{"compound": "uncovered Ru(0001) compared with a SiOCH surrogate, methylated amorphous SiO2 carrying 2.8 Si-bound CH3 and 1.4 OH per nm²", "system": "initial uptake of RuO4 after the inhibitor trimethylamine (100 Pa; a layer with a one-molecule gap in each cell wherever it stays), at 10 Pa precursor", "method": "transition-state theory on rev-vdW-DF2//r2SCAN+rVV10 (no better than guessing on published processes)", "remark": "this method missed its lab check on sticking probabilities; first steps on ideal surfaces, not a film's selectivity; one patch of a glass that a learned potential made; the slab may have a lower form; this approach missed its lab check on selectivity; uptake on Ru(0001) may be too high; uptake on SiOCH may be too low", "orders of magnitude by which uptake on Ru(0001) is faster than on SiOCH at 150 °C": 13.8, "orders of magnitude by which uptake on Ru(0001) is faster than on SiOCH at 250 °C": 11.9, "orders of magnitude by which uptake on Ru(0001) is faster than on SiOCH at 350 °C": 10.6}